## diamond cubic Si (Fd-3m), Pt on Si's site next to interstitial O, charge +1, spin 1/2, about Cs symmetry, nucleus: Si with 4 Si at 2.35 to 2.37 Å, 4.01 Å from the atom with the most spin, mean of 2 alike
DD-PBE0 on HSE06 geometries results
remark: probably depends on the cell's size
atomic spin population (Voronoi partitioning): 0.029 electrons

## 4H-SiC, substitutional Co on the Si site (Co_Si), 4H polytype, charge -1, spin 2, on the hexagonal site of Si, about Cs symmetry, nucleus: Si with 4 C at 1.85 to 1.90 Å, 3.07 Å from the atom with the most spin, mean of 3 alike
HSE06 results
remark: the ground state is unsure
atomic spin population (Voronoi partitioning): 0.022 electrons
s-orbital spin population in the atom's PAW sphere: 0.002 electrons
N_p↑ − N_p↓ in the atom's PAW sphere: 0.005 electrons
atomic d spin population ρ_d (PAW sphere): 0.007 electrons

## monoclinic HfO2 (P21/c), interstitial B atom (B_i), charge +2, spin 1/2, about C1 symmetry, nucleus: B with 3 O at 1.44 to 1.48 Å and 3 Hf at 2.60 to 2.71 Å, part of the defect and with the most spin
r2SCAN on HSE06 geometries results
remark: this charge is never the stable one
atomic spin population (Voronoi partitioning): 0.499 electrons